MgZnGa4Se6Te2 [C2] by SCAN (remark: doubtful: it includes the strain energy of another functional's geometry) → energy of mixing from MgGa2Se3Te and ZnGa2Se3Te in the C2 structure 18.82 meV/atom